Simulation summary

[r2SCAN] Y₄AsO₄Cl (P2/m), +1% uniaxial strain along [010]: conduction-band effective mass = 0.72 m₀
[RPBE] ordered In₀.₅Al₁.₅O₃ (Cm): conduction-band effective mass = 0.35 m₀
[GLLB-SC] anti-Ruddlesden-Popper Ca₄Sb₂O, +0.8% biaxial strain in the (001) plane: conduction-band effective mass = 0.26 m₀
[PBEsol] Cs3TaNb2O9 (Cm), on the lattice of Rb3TaNb2O9: conduction-band effective mass = 0.70 m₀